When a V_O–H pair near the monoclinic HfO₂(001)/amorphous SiO₂ heterointerface (within non-crystalline SiO₂, 0.6 Å from interface no. 1) is calculated with r2SCAN meta-GGA (remark: one site in one model; a metastable level in HSE06; the passivant doesn't stay bonded at the defect; the same calculation in HSE06 missed its lab check), the trap level Et(+2/+1) above EV of monoclinic HfO₂ is 0.87 eV.